crystal & symmetry & functional & bulk modulus [GPa] \\
\hline
TiTa8 & I4/mmm & DFT (r2SCAN) & 186 \\
tetragonal CsSrCl3 & - & r²SCAN+rVV10 & 24 \\
CaVSi2O7 & C2 & r²SCAN+U & 160 \\
Sc4CN & P2/m & DFT (r2SCAN) & 94 \\
BaSrF4 & I41/amd & DFT (r2SCAN) & 67 \\
BeP2 & C2/c & DFT (r2SCAN) & 95 \\
Sr2PdAl7 & P-4m2 & DFT (r2SCAN) & 64 \\
Nb5V2Mo4 & C2/m & DFT (r2SCAN) & 207 \\